formula & system & theory & remark & standard deviation of the complete electron paramagnetic resonance line shape from hyperfine coupling to indium, gallium and hydrogen nuclei [mT] & rms width of the whole ESR spectrum from In, Ga and H hyperfine coupling with the dominant nucleus omitted [mT] & unpaired-spin participation ratio relative to the cell size (about 170 atoms) \\
\hline
reduced-density amorphous InGaZnO4 (ρ = 4.75 g cm⁻³) & O vacancy with one H 3.6 Å away (charge 0; as H on metal; the missing O was bonded to 1 In, 2 Ga and 1 Zn; the metals nearest to the vacant site are Ga at 1.8 Å, Zn at 2.7 Å, Ga at 3.0 Å, Ga at 3.4 Å and Ga at 3.7 Å) & DFT-r2SCAN & not checked against measurements; a learned potential made the glass; this form is never the stable one in HSE06 & 171.4 & 4.0 & 0.016 \\